Calculated properties

Crystal; Symmetry; Case; Functional; Remark; Result
tetragonal BaHfN2 (barium hafnium nitride); P4/nmm; -; DFT (r2SCAN); -; high-frequency dielectric constant ε∞ (r2SCAN) 6.49
hexagonal Mn5Ge3 (manganese germanide); P6_3/mcm; (10-12) facet; DFT (r2SCAN); on (10−12), next to Mn; "energy barrier for NH3 dissociation from the molecularly adsorbed state (r²SCAN) 1.29 eV; ΔE‡_diss from NH3(g) (r²SCAN) 0.40 eV; dissociative chemisorption energy of NH3 with fragments on neighbouring sites at the r²SCAN level -0.04 eV; energy of the NH3 dissociation transition state with the r2SCAN functional 0.402 eV"